DFT results

When a single HF molecule on a suspended graphene membrane with a nanopore left by one missing six-membered ring and 6 oxygen atoms replacing the rim carbons is calculated with RPBE-D3(0) on r²SCAN+rVV10 geometries (remark: r2SCAN+rVV10 missed its lab check on the few such cases measured; partly strain, at r2SCAN+rVV10's lattice constant), the activation barrier Ea for the physisorbed species to penetrate the sheet is 0.234 eV.

When one Ir atom on substrate-free monolayer 1H-WS2 with one vacant W site is calculated with r²SCAN+rVV10 (remark: not checked against measurements; a lower path may be missing; leaving the opening costs more), the barrier to cross the sheet from its landing position is 0.31 eV.

We ran HSE06//r²SCAN+rVV10 on MgO(111) (hydroxylated, initial bridging OH: 13.1 nm⁻², HF adsorbed: 4.4 nm⁻²) (0.92 nm² cell) (remark: a rebuilt layer, which a real surface needn't reach) and found that its vacuum level shift relative to the unmodified surface, referenced to the electrostatic potential deep in the slab is 2.56 eV.

We ran ωB97M-V//ωB97X-D3(BJ) on the abstraction reaction IrH(CO)4 + H → Ir(CO)4 + H2 in the gas phase and found that its Eckart tunneling correction factor for the highest transition state at 100 °C is 1.2, its Eckart tunneling correction factor for the highest transition state at 200 °C is 1.1, its Eckart tunneling correction factor for the highest transition state at 300 °C is 1.1 and its Eckart tunneling correction factor for the highest transition state at 400 °C is 1.

We ran ωB97M-V//PBE0-D3(BJ) on the gas-phase reaction GeF4(NCMe) → GeF4 + MeCN (NCMe: acetonitrile) (remark: not checked against measurements) and found that its bond dissociation enthalpy (BDE) at 298 K is 28.6 kJ mol⁻¹, its reaction Gibbs free energy at 298 K and 1 bar is -9 kJ mol⁻¹, its reaction Gibbs free energy at 500 K and 1 bar is -37 kJ mol⁻¹ and its reaction Gibbs free energy at 700 K and 1 bar is -65 kJ mol⁻¹.

We ran HSE06 on Zn on Si's site next to Zn on Si's site in diamond cubic Si (Fd-3m) (charge 0, spin 1, about D3d symmetry, nucleus: Si with 4 Si at 2.35 to 2.36 Å, 5.87 Å from the atom with the most spin, mean of 12 alike) (remark: the ground state is unsure; probably depends on the cell's size) and found that its Voronoi spin population of the atom is 0.006 electrons and its p-orbital spin population in the atom's PAW sphere is 0.003 electrons.

When LuSi (Cmcm) is calculated with r²SCAN + SOC + Boltzmann transport (remark: the same calculation in r2SCAN missed its lab check), the ρa(295 K), phonon-limited is 51.4 μΩ cm, the ρb(295 K), phonon-limited is 31.1 μΩ cm, the electrical resistivity due to phonon scattering at 295 K, current along c is 9.42 μΩ cm and the phonon-limited electrical resistivity at 295 K, averaged over directions is 19.0 μΩ cm.

We ran HSE06 on r²SCAN geometries on an In atom (neighbours O at 2.08, 2.08, 2.14, 2.23 and 2.24 Å; nearest metal Ga at 2.93 Å; 4.87 Å from the defect) at an O vacancy (charge +1; the missing O was bonded to 4 In; nearest metals In at 2.1 Å, In at 2.2 Å, In at 2.3 Å, In at 2.7 Å and Ga at 3.6 Å) in amorphous In-Ga-O with In:Ga = 2:1 (remark: not checked against measurements; a learned potential made the glass; this method's Ga and In couplings were 30 to 70% too small in two measured radicals; the isotropic part lacks core polarization; this form is never the stable one in HSE06) and found that its A_iso(¹¹⁵In) is 82.6 MHz, its principal hyperfine parameter Aii of ¹¹⁵In (smallest in magnitude) is 79.8 MHz, its ¹¹⁵In HFCC (intermediate-magnitude principal component) is 79.9 MHz and its A_max(¹¹⁵In) (hyperfine principal value of largest magnitude) is 88.2 MHz.

We ran optB88-vdW on TaCl5 on clean C54-TiSi2(001) (coverage 0.64 per nm², intact) (remark: the thin slab distorts; the surface is metastable, as it has a lower form; at best metastable, as a reacted form is lower in r2SCAN+rVV10) and found that its d_min(Ta_ads-Si_surf) is 2.56 Å.

When gaseous CMe2⁺ (doublet, cation of: dimethylcarbon) is calculated with ωB97X-D3(BJ), the central C partial charge (Hirshfeld) is 0.27 e, the net charge on each methyl ligand from Hirshfeld population analysis is 0.37 e, the Hirshfeld spin population on the central C atom is 0.71 and the Hirshfeld spin population on each methyl ligand is 0.14.

We ran ωB97M-V/SMD//B3LYP-D4 with 12 explicit outer waters on the reaction [CrOF4(OH)]⁻ + HF ⇌ [CrOF5]⁻ + H2O in aqueous solution (remark: not checked against measurements, and ωB97M-V/SMD's mean absolute error on binding constants is 1.8 log units; a relaxation didn't converge; a species often fell apart among outer waters) and found that its log10(Keq) at T = 25 °C is -6.1 and its standard Gibbs free energy change for the reaction at 25 °C is 34.7 kJ mol⁻¹.

We ran DLPNO-CCSD(T)/CBS//B3LYP-D4 plus ωB97M-V/SMD solvation on the aqueous reaction H3PO4 + Sc(OH)2(OSc(OH)2(H2O))(H2O) → Sc(OH)2(OP(O)(OH)2)(H2O) + Sc(OH)3(H2O) (undissociated molecules at 1 mol/L in pure water, no explicit solvent) (remark: checked against only a few measurements) and found that its ΔrG(25 °C) is -23.5 kJ mol⁻¹.